crystal	symmetry	system	functional	remark	result
YRu4Sn6	I-42m	Si substituting for Sn (site 1 of 2), 1 in 18	LDA	doubtful: it includes the strain energy of another functional's geometry	substitution energy -0.31 eV
ZrSn4S4Se6	P3m1	-	DD-r2SCANH	-	computed widest gap near the Fermi level 1.307 eV; computed gap between filled and empty levels 1.307 eV
Sr2Pd4Zn3Al	P-4m2	In_{Al}, 1/4 substitution	PET-MAD-S 1.6 (machine-learned potential)	-	substitution energy 0.12 eV
Co5Ni3Ag2	P3m1	-	TASK	-	density of states within about 0.4 eV of the Fermi level 0.781 states/eV per atom; spin polarisation near the Fermi level -68.89 %; largest spin moment on one atom 1.927 μB
Mg4Sc3Ag	P4/mmm	-	PBEsol	without LO-TO splitting	highest zone-center phonon frequency 269 cm-1
Ga7P6As	R3m	Si substituting for Ga (site 6 of 7), 1 in 21	HSE06	doubtful: it includes the strain energy of another functional's geometry	substitution energy 1.95 eV
Ir2Pt2Ni	C2/m	-	SOGGA	-	computed band gap 0.00 eV
ZrCuSn	P6_3mc	(11-20) facet, 4.4 Å thick film	PBEsol	-	density of states within about 0.2 eV of the Fermi level 0.861 states/eV per atom
SnGe12Si3	P3m1	Sn_{Ge}^{0} (site 3 of 12), 64-atom supercell, referenced to the pure elements	r²SCAN	-	formation energy 0.29 eV
BaSr2Ca3	P4/mmm	(110) surface, 9.7 Å film	HSE06	-	density of states within about 0.2 eV of the Fermi level 1.249 states/eV per atom
CaPtP	P2_13	(001) facet, 9.3 Å thick film	PBEsol	-	computed band gap 0.00 eV
Ba2Cu3Se2O2	I4/mmm	-	r²SCAN	-	density of states within about 0.2 eV of the Fermi level 0.257 states/eV per atom; shear modulus (Hill average) 37.09 GPa; Young's modulus (Hill average) 94.27 GPa; elastic constant C11 136.8 GPa; elastic constant C12 53.69 GPa; elastic constant C13 41.38 GPa
LiSr3IrO6	R-3c	Co substituting for Ir, 1 in 4	HISS	-	net spin moment of the cell 8 μB; largest spin moment on one atom 1.537 μB
Hf2Nb2Zn	I4/mmm	(110) facet, 9.4 Å thick film	PET-OMAD-S (machine-learned potential)	-	surface energy 1.81 J/m2
Na2Te2AsPO10	P1	-	r2SCAN-L	-	onset of strong absorption (10 per μm) 4.096 eV; reflectance at 589 nm 11.23 %; refractive index at 589 nm 2.008; extinction coefficient at 589 nm 0.000; refractive index at 193 nm 1.810; extinction coefficient at 193 nm 1.090
Ca2RhGeSn	C2/m	(010) surface, 4.4 Å film	r2SCAN+D3(BJ)	-	computed band gap 0.00 eV
LaVNiP2	I-4m2	-	r2SCAN+rVV10	-	density of states within about 0.2 eV of the Fermi level 0.327 states/eV per atom; spin polarisation near the Fermi level 60.09 %; largest spin moment on one atom 1.513 μB
BaZnIn6	P4/mmm	neutral Ba interstitial, 32-atom cell	LDA	-	density of states within about 0.4 eV of the Fermi level 0.361 states/eV per atom
HfCo4As2	P4_2/mnm	-	PBEsol	-	computed band gap 0.00 eV
K3CrH6	Fm-3m	(110) surface, 11.9 Å film	r2SCAN+rVV10	-	electron affinity 1.35 eV
HfNb3V2N6	P3m1	Pb_{Hf}, 1/4 substitution	r2SCAN+SOC	-	density of states within about 0.4 eV of the Fermi level 0.325 states/eV per atom
Ru4FeGa5	P4/mmm	(110) facet, 8.4 Å thick film	HSE03	-	computed band gap 0.00 eV
Sr5Ca3Si4	Pm	V_{Sr}^{0} (site 1 of 5), 24 atoms/cell	HSE06	-	computed widest gap near the Fermi level 0.652 eV; computed gap between filled and empty levels 0.000 eV; net spin moment of the cell 2 μB
KVCl6	F-43m	(110) facet, 10.2 Å thick film	HSE06	-	computed smallest direct gap 2.044 eV
Sc4Co2Au	-	(0001) film, around 14 Å in thickness, indices relative to the ordered structure's axes	MS1	-	work function 2.66 eV
MgV2ZrO6	R3	-	HISS	doubtful	computed widest gap near the Fermi level 3.671 eV
BaSr2AlO	Pmmm	-	LDA	-	density of states within about 0.4 eV of the Fermi level 0.656 states/eV per atom
Ti2Nb2CN3	P4/mmm	(110) facet, 8.6 Å thick film	HISS	-	computed band gap 0.00 eV
Sc5IrNi4	P4/mmm	-	PET-OMat-S (machine-learned potential)	-	formation energy -0.61 eV/atom
Ba2CaZn11	Immm	-	PBEsol	-	mean distance from Ba to its 17 nearest neighbours 3.578 Å
δ-Al3Ni2	-	As_{Ni}, 1/18 substitution	r²SCAN	-	lattice constant a 4.035 Å; lattice constant c 4.869 Å; mean distance from the doped site to its 11 nearest neighbours 2.662 Å; change in volume per atom 1.541 %
Hf5TiPdSb	Pmm2	-	PET-OMat-S (machine-learned potential)	-	shear modulus (Hill average) 52.80 GPa; Young's modulus (Hill average) 137.2 GPa; highest zone-centre vibration of the computed cell 264.3 cm⁻¹; energy of mixing from Ti6PdSb and Hf6PdSb in the Pm-3 structure 12.45 meV/atom; Poisson's ratio (Hill average) 0.299; longitudinal speed of sound in a polycrystal 3.917 km/s